{"compound": "(110) FeCo₅ surface", "space_group": "P4/mmm", "system": "10.4 Å thin film", "method": "HSE12", "largest atomic spin magnetic moment [μB]": 3.360}
{"compound": "(100) Ti₂VO₆ surface", "space_group": "Pnnm", "system": "7.0 Å thin film", "method": "DFT-r2SCAN", "largest atomic spin magnetic moment [μB]": 0.785}
{"compound": "(11-20) Eu₂H₃Br surface", "space_group": "P-3m1", "system": "5.9 Å thin film", "method": "DFT-HSE06", "largest atomic spin magnetic moment [μB]": 6.728}
{"compound": "Mg2ZnO3", "space_group": "P42/mmc", "system": "In substituting for Zn, 1 in 4", "method": "mTASK", "largest atomic spin magnetic moment [μB]": 0.178}
{"compound": "BaCoO₂", "space_group": "P3₁21", "method": "r2SCAN+rVV10", "largest atomic spin magnetic moment [μB]": 2.450}
{"compound": "CoO8Cl2", "space_group": "R-3", "system": "sheet, 1 layer", "method": "r2SCAN+SOC", "largest atomic spin magnetic moment [μB]": 2.709, "largest single-atom μ_orb (magnitude) [μB]": 0.087}
{"compound": "RuCo2Al3", "space_group": "P4/mmm", "system": "(110) surface, 4.1 Å film", "method": "DFT-PBEsol", "remark": "doubtful", "largest atomic spin magnetic moment [μB]": 0.645}
{"compound": "HCrO₂", "space_group": "Cc", "method": "r2SCAN+rVV10", "largest atomic spin magnetic moment [μB]": 2.519}
{"compound": "FeSeO4", "space_group": "Pmn21", "system": "(100) surface, 11.9 Å film", "method": "EV93", "remark": "not the ground state", "largest atomic spin magnetic moment [μB]": 3.643}
{"compound": "MnPtS₄", "space_group": "P2/m", "method": "LDA (VWN)+U", "largest atomic spin magnetic moment [μB]": 3.636}
{"compound": "AcOH", "space_group": "R-3m", "system": "substitutional N on the O site, 1 in every 8 substituted", "method": "TM", "remark": "doubtful: differences from other cells or methods may come from unequal k-meshes, smearings or other settings", "largest atomic spin magnetic moment [μB]": 0.476}
{"compound": "Pu2Ni2In", "space_group": "P4/mbm", "system": "(100) surface, 10.6 Å film", "method": "DFT-PBEsol", "remark": "not the ground state", "largest atomic spin magnetic moment [μB]": 4.924}
{"compound": "plutonium oxybromide (PuOBr)", "space_group": "P4/nmm", "system": "(100) facet, 8.1 Å thin film", "method": "optPBE-vdW", "largest atomic spin magnetic moment [μB]": 5.017}
{"compound": "NaRuF6", "space_group": "R-3", "method": "PBEsol+SOC", "largest atomic spin magnetic moment [μB]": 2.056, "largest single-atom μ_orb (magnitude) [μB]": 0.041}
{"compound": "(001) CaCoF₄ surface", "space_group": "I4₁/a", "system": "10.9 Å thin film", "method": "DFT-HSE06", "largest atomic spin magnetic moment [μB]": 2.680}
{"compound": "Mn₂NiO₈", "space_group": "P-3", "system": "isolated sheet, 1-layer slab", "method": "HISS", "largest atomic spin magnetic moment [μB]": 1.673}